First-principles data

1. CdTe, Te self-interstitial (Te_i), charge +2: r²SCAN (remark: metastable, as the same atoms form a lower defect) Te Bader charge (one atom, 0.0 Å from the defect center) 0.00 e, Te Bader charge (one atom, 2.8 Å from the defect center) -0.41 e, average Bader charge of 2 Te atoms 3.0 Å from the defect center -0.48 e, Cd Bader charge (one atom, 3.1 Å from the defect center) 0.59 e, Cd Bader charge (one atom, 3.2 Å from the defect center) 0.58 e, Cd Bader charge (one atom, 3.3 Å from the defect center) 0.60 e